{"compound": "amorphous indium-gallium oxide (1:1 In:Ga)", "system": "Ga atom (bonded to 4 O; 3.34 Å from the defect) at interstitial H (charge +1; as a hydroxyl; nearest metals In at 2.6 Å, In at 2.7 Å, Ga at 2.8 Å, In at 2.8 Å and Ga at 2.9 Å)", "method": "r2SCAN", "remark": "such values missed their lab check; a learned potential made the glass", "quadrupole coupling C_Q of ⁷¹Ga [MHz]": -10.1, "field-gradient asymmetry η": 0.35}
{"compound": "amorphous InGaZnO4 (cooled at 3 K/ps)", "system": "Ga atom (bonded to 4 O at 1.79 to 1.91 Å), defect-free, quenched sample 2", "method": "HSE06 on r²SCAN geometries", "remark": "such values missed their lab check; a learned potential made the glass; the sign means little, as η is near 1", "quadrupole coupling C_Q of ⁷¹Ga [MHz]": 12.7}
{"compound": "non-crystalline In–Ga–Zn oxide with [In]:[Ga]:[Zn] = 1:2:1", "system": "Ga atom (bonded to 5 O at 1.84 to 2.14 Å), defect-free, quenched sample 1", "method": "r²SCAN with semicore states", "remark": "such values missed their lab check; a learned potential made the glass", "quadrupole coupling C_Q of ⁷¹Ga [MHz]": 15.9}
{"compound": "non-crystalline In–Ga–Zn oxide with [In]:[Ga]:[Zn] = 1:3:2", "system": "Ga atom (bonded to 4 O; 3.67 Å from the defect) at interstitial H (charge -1; as a hydroxyl; nearest metals Ga at 2.4 Å, Zn at 2.6 Å, In at 3.0 Å, Ga at 3.1 Å and Zn at 3.3 Å)", "method": "r2SCAN", "remark": "such values missed their lab check; a learned potential made the glass; metals trap two of the electrons, and in HSE06 such forms are almost never as stable as charge +1; includes a lasting rearrangement of the glass", "quadrupole coupling C_Q of ⁷¹Ga [MHz]": -15.3, "field-gradient asymmetry η": 0.86}
{"compound": "amorphous In-Ga oxide (In:Ga = 1:5)", "system": "Ga atom (bonded to 5 O; 3.71 Å from the defect) at an O vacancy holding two H (charge 0; as two H on metals; the missing O was bonded to 3 Ga; nearest metals Ga at 2.0 Å, Ga at 2.0 Å, Ga at 2.5 Å, Ga at 3.2 Å and Ga at 3.6 Å)", "method": "r2SCAN", "remark": "such values missed their lab check; a learned potential made the glass", "quadrupole coupling C_Q of ⁷¹Ga [MHz]": -22.0, "field-gradient asymmetry η": 0.37}
{"compound": "non-crystalline In–Ga–Zn oxide with [In]:[Ga]:[Zn] = 4:1:1", "system": "Ga atom (bonded to 5 O; 3.44 Å from the defect) at an O vacancy holding one H (charge +1; as H on metal; the missing O was bonded to 3 In and 1 Zn; nearest metals In at 2.0 Å, In at 2.2 Å, Zn at 2.3 Å, In at 2.4 Å and Zn at 3.2 Å)", "method": "r2SCAN", "remark": "such values missed their lab check; a learned potential made the glass", "quadrupole coupling C_Q of ⁷¹Ga [MHz]": 13.1, "field-gradient asymmetry η": 0.85}
{"compound": "Ga2O3 in the amorphous state", "system": "Ga atom (bonded to 4 O at 1.82 to 1.88 Å), defect-free, quenched sample 3", "method": "r2SCAN", "remark": "such values missed their lab check; a learned potential made the glass", "quadrupole coupling C_Q of ⁷¹Ga [MHz]": 23.5, "field-gradient asymmetry η": 0.10}
{"compound": "amorphous In-Ga-Zn oxide (In:Ga:Zn = 4:2:3)", "system": "Ga atom (neighbours O at 1.81, 1.87 and 1.93 Å; H at 1.56 Å; nearest metal Zn at 2.87 Å; 1.56 Å from the defect) at an O vacancy holding one H (charge +1; as H on metal; the missing O was bonded to 1 In, 1 Ga and 1 Zn; nearest metals Ga at 1.9 Å, Zn at 2.3 Å, In at 2.6 Å, Zn at 3.0 Å and In at 3.5 Å)", "method": "HSE06 on r²SCAN geometries", "remark": "such values missed their lab check; a learned potential made the glass", "quadrupole coupling C_Q of ⁷¹Ga [MHz]": 27.5, "field-gradient asymmetry η": 0.87}